DFT results

| formula | symmetry | system | functional | remark | result |
|---|---|---|---|---|---|
| β-Ga2O3 | C2/m | F on O's site next to Li on Ga's site, in its lowest form at each charge | r²SCAN | the supercell may bias an open shell's anisotropy; not checked against measurements | formation energy shift per percent of tensile biaxial (001) strain, q = +1, at E_F = E_V -105 meV/%; strain derivative of the defect formation energy under uniaxial tension along [100], charge state +1, Fermi level at the VBM -62 meV/% |
| low-cristobalite SiO2 (101) facet terminated by single silanols at 4.9/nm² | - | Hf atom (in C4H11HfO3; bonded to 3 O, and to 2 O of the surface) of the adsorbed product of the step O-Hf(OEt)3* + H2O → O-Hf(OH)(OEt)2* + EtOH (earlier: Hf(OEt)4 monomer binds at O-H and loses OEt as EtOH), surface coverage 0.61 nm⁻² | r2SCAN ΔSCF on r2SCAN+rVV10 geometries | not checked against measurements; the product may have lower forms; less sure for a transition metal in a compound | core-level Hf 4f7/2 binding-energy shift (relative to Hf bonded to 4 O in gaseous Hf(OEt)4) 0.91 eV; initial-state part of the Hf 4f7/2 shift (relative to Hf bonded to 4 O in gaseous Hf(OEt)4) 1.42 eV; final-state (screening) part of the Hf 4f7/2 shift (relative to Hf bonded to 4 O in gaseous Hf(OEt)4) -0.51 eV |
| the aqueous cleavage of the Si-O bond of SiF3-OSiH3 (a cluster model of SiO2) by water (helped by F⁻) | - | 3 further explicit waters, etchant at 1 mol/L, associative path | ωB97M-V/C-PCM//B3LYP-D4 | this method missed its lab check | ΔG(separated reactants → reactant complex) at 25 °C 33.7 kJ mol⁻¹; free energy of intermediate 1 (adduct) at 25 °C with respect to the separated reactants -34.1 kJ mol⁻¹; G(TS2) − ΣG(isolated reactants) for the Si–O bond-forming step at 25 °C -19.2 kJ mol⁻¹; relative Gibbs energy of the adduct INT2 (25 °C, separated reactants as zero) -39.0 kJ mol⁻¹; Gibbs free energy of the third intermediate (adduct) relative to the separated reactants at 25 °C 2.4 kJ mol⁻¹; G(TS4) − G(separated reactants) for Si–F cleavage with H transfer at 25 °C 17.8 kJ mol⁻¹ |
| *CCHCCHO + *O → *CCHCCO + *OH on Ru(10-11) | - | - | rev-vdW-DF2 | - | C-H separation at the saddle point for the dissociating bond 1.50 Å; length of the forming H-O bond in the transition state 1.23 Å; magnitude of the imaginary vibrational wavenumber at the saddle point, slab kept rigid 1629 cm^-1; Bader charge on the adsorbate in the transition state (net) -1.88 e; zero-point vibrational energy correction to the forward reaction barrier -0.19 eV |